- InGaZnO4 (amorphous, low density, 4.75 g/cm³), In atom (neighbours O at 2.05, 2.07, 2.10, 2.13 and 2.22 Å; nearest metal Zn at 3.10 Å), no defects, quench #4: r²SCAN ΔSCF (remark: not checked against measurements; a learned potential made the glass) ΔBE(In 3d) relative to the In mean in the defect-free film -0.24 eV